Simulation summary

bare Si(001)-2×1, band of the Ge-H stretch of GeH3 bonded to Si (the lower in wavenumber of 2 such; one mode per cell) at the reacting site after the step GeH4(g) → GeH3* + H* (at the two atoms of one dimer (bare Si and bare Sn)), supercell cross-section 2.4 nm² by DFT (PBEsol) (remark: not checked against measurements; the product may have lower forms; rough, from few k-points) => infrared band strength per cell, summed over the two in-plane axes 96 km/mol
a-SiO<sub>2</sub> surface at a coverage of 4.1 OH/nm², band of the Hf-N stretch of N bonded to two C and Hf (mixed with the rock of CH3 bonded to C; the higher in wavenumber of 2 such; one mode per cell) at the reacting site before the step O-H* + O-Hf(NEtMe)3* → (O)2Hf(NEtMe)2* + HNEtMe (earlier: Hf(NEtMe)4 binds at O-H and loses NEtMe as HNEtMe), supercell cross-section 1.5 nm² by rev-vdW-DF2 (remark: not checked against measurements; one small patch, and a learned potential made the glass) => surface-normal component of the infrared intensity per cell 12 km/mol
β-Si<sub>3</sub>N<sub>4</sub>(10-10) (NH<sub>2</sub>: 4.5 nm⁻², NH: 4.5 nm⁻²), band of the rock of NH2 bonded to Si (the higher in wavenumber of 2 such; 2 modes per cell) at the reacting site after the step N-H* + HfCl4 → N-HfCl3* + HCl, supercell cross-section 1.3 nm² by rev-vdW-DF2 (remark: not checked against measurements; the product may have lower forms) => surface-normal component of the infrared intensity per cell 0.7 km/mol
Ru(0001), with a quarter layer of O in hcp hollows (2×2), band of the skeletal bend at N bonded to two C, Ru and Ti (mixed with the Ti-N stretch of N bonded to two C, Ru and Ti; the higher in wavenumber of 2 such; one mode per cell) at the reacting site after the step Ti(NMe2)4 → Ti(NMe2)3* + NMe2*, 1.0 nm² cell by r2SCAN+rVV10 (remark: not checked against measurements; the product may have lower forms) => surface-normal component of the infrared intensity per cell 0.1 km/mol